Computed values

intermetallic Sr$_{8}$Pt$_{2}$Au$_{3}$ in Cmmm was studied in r2SCAN, where its density of states at the Fermi energy including spin-orbit interaction equals 0.54 per eV per atom. Within r2SCAN+rVV10, Hg2TeI in Ima2 is found to have a density of states at the Fermi energy including spin-orbit interaction of 0.09 per eV per atom. Within r2SCAN, intermetallic Pt$_{2}$Sn in Pnma is found to have a density of states at the Fermi energy including spin-orbit interaction of 0.28 per eV per atom. Within r2SCAN, CuMgSbSe$_{3}$ in P2$_{1}$/m is found to have a density of states at the Fermi energy including spin-orbit interaction of 0.19 per eV per atom. Within r2SCAN+rVV10, intermetallic Ba$_{4}$SnBi$_{4}$ in P4$_{2}$/nmc is found to have a density of states at the Fermi energy including spin-orbit interaction of 0.13 per eV per atom. Y$_{3}$Au$_{4}$Si$_{2}$ (yttrium gold silicide) in C2/m was studied in r2SCAN, where its density of states at the Fermi energy including spin-orbit interaction equals 0.28 per eV per atom. Within r2SCAN, PuHfH$_{4}$ (plutonium hafnium hydride) in P4/mmm is found to have a density of states at the Fermi energy including spin-orbit interaction of 0.25 per eV per atom. Sr2FeSnO6 in Fm-3m was studied in r2SCAN+U, where its density of states at the Fermi energy including spin-orbit interaction equals 0.15 per eV per atom. Within r2SCAN, intermetallic MnAg$_{4}$Au$_{4}$ in I4/mmm is found to have a density of states at the Fermi energy including spin-orbit interaction of 0.31 per eV per atom. intermetallic WRh$_{3}$Pt in P$\bar{1}$ was studied in r2SCAN, where its density of states at the Fermi energy including spin-orbit interaction equals 0.95 per eV per atom and its spin-orbit-corrected cohesive energy E$_{coh}$ equals 5.88 eV per atom. Within r2SCAN, intermetallic Dy$_{3}$Co$_{6}$Sn$_{5}$ in Immm (remark: 4f levels left out) is found to have a density of states at the Fermi energy including spin-orbit interaction of 0.62 per eV per atom. Within r2SCAN, intermetallic Ni$_{5}$Pt$_{6}$ in P1 is found to have a density of states at the Fermi energy including spin-orbit interaction of 0.87 per eV per atom and a spin-orbit-corrected cohesive energy E$_{coh}$ of 4.96 eV per atom. intermetallic Au$_{4}$Sn$_{5}$Bi in Immm was studied in r2SCAN, where its density of states at the Fermi energy including spin-orbit interaction equals 0.51 per eV per atom. Within r2SCAN, intermetallic Pt$_{4}$Ag$_{3}$ in Cm is found to have a density of states at the Fermi energy including spin-orbit interaction of 0.74 per eV per atom. Within r2SCAN, La2NiIr4Ga3 in P-4m2 is found to have a density of states at the Fermi energy including spin-orbit interaction of 0.51 per eV per atom. Within r2SCAN, YScAu2Si2 in P3m1 is found to have a density of states at the Fermi energy including spin-orbit interaction of 0.22 per eV per atom. intermetallic NiIr$_{3}$ in Imm2 was studied in r2SCAN, where its density of states at the Fermi energy including spin-orbit interaction equals 0.91 per eV per atom and its spin-orbit-corrected cohesive energy E$_{coh}$ equals 5.90 eV per atom. intermetallic Ni$_{2}$TaSn in P6$_{3}$/mmc was studied in r2SCAN, where its density of states at the Fermi energy including spin-orbit interaction equals 0.61 per eV per atom. Within r2SCAN, Nb12Sn3Ge in Pmmm is found to have a density of states at the Fermi energy including spin-orbit interaction of 1.36 per eV per atom. intermetallic Hf$_{5}$Pd$_{3}$ in P4/mmm was studied in r2SCAN, where its density of states at the Fermi energy including spin-orbit interaction equals 0.72 per eV per atom. Within r2SCAN, CrSn$_{2}$Se$_{4}$ (chromium tin selenide) in Pbam is found to have a density of states at the Fermi energy including spin-orbit interaction of 0.38 per eV per atom. intermetallic La$_{4}$Ir$_{2}$Au$_{5}$ in P2/m was studied in r2SCAN, where its density of states at the Fermi energy including spin-orbit interaction equals 0.46 per eV per atom. Within r2SCAN, Ho$_{3}$Os$_{4}$Si$_{13}$ (holmium osmium silicide) in Pm$\bar{3}$n is found to have a density of states at the Fermi energy including spin-orbit interaction of 0.28 per eV per atom. Within r2SCAN, intermetallic Ta$_{2}$MnRh in P4/mmm is found to have a density of states at the Fermi energy including spin-orbit interaction of 0.62 per eV per atom and a spin-orbit-corrected cohesive energy E$_{coh}$ of 6.11 eV per atom.